formula & space group & functional & result \\
\hline
monoclinic RbK2Tl3Cl6 & #12 & r2SCAN+rVV10 & K_0 22 GPa \\
monoclinic Ba3AlP3 & #14 & r2SCAN+rVV10 shifted to the HSE06 gap & calculated energy difference ΔE (absorption onset minus band gap) 0.09 eV; direct optical absorption onset E_onset at 10 μm⁻¹ 2.14 eV; α at 589 nm (direct transitions only) 8.1 per μm; maximum theoretical PV efficiency for a 0.5-micrometer-thick absorber (direct absorption only) 21.1 % \\